{"formula": "ZrB", "sg": "R-3m", "xc": "DFT-r2SCAN", "density ρ [g/cm^3]": 6.09, "energy above the convex hull of competing phases [meV per atom]": 35, "cohesive energy [eV per atom]": 6.70, "N(EF) [per eV per atom]": 0.30, "measured": "ZrB (NaCl type, Fm-3m): density = 6.7 g/cm³ (from X-rays)"}
{"formula": "GaCdAsSe", "sg": "P3m1", "xc": "DFT-r2SCAN", "density ρ [g/cm^3]": 5.47, "energy above the convex hull of competing phases [meV per atom]": 50, "cohesive energy [eV per atom]": 2.89}